Computed values

Ca2Li3 [P-3m1] / HISS / volume 32.0 Å³/atom
HfCu4Au [F-43m] / r2SCAN+rVV10 / volume 13.5 Å³/atom
Li2MgGeSe3S [P1] / DFT (LDA) / volume 22.4 Å³/atom
LaAgMo2O8 (silver lanthanum molybdate) [I-4], under an applied pressure of 20 GPa / DFT (r2SCAN) / volume 11.8 Å³/atom
Zr2Co2Zn [C2/m] / PET-OMat-S (machine-learned potential) / volume 15.9 Å³/atom
TiMn2Ga [Fm-3m], (001) biaxial strain, ε = -2.4% / MACE-MPA-0 (machine-learned potential) / volume 13.4 Å³/atom
VMoN [Imma] / DFT (r2SCAN) / volume 11.2 Å³/atom
CuAgAl2Se2Te2 [P1] / hybrid DFT (HSE06) / volume 26.1 Å³/atom
ordered Sn0.5Ge0.25Si0.25 [C2], uniaxial [100] strain of +1.2% / PET-OMat-S (machine-learned potential) / volume 28.8 Å³/atom
Nb2TaMo2 [I4/mmm] / LAK / volume 17.8 Å³/atom
Mg2PtAuSb2 [P-4m2] / DFT (r2SCAN) / volume 21.6 Å³/atom
In2Ga3P4Sb [Cm] / DFT (LDA) / volume 23.2 Å³/atom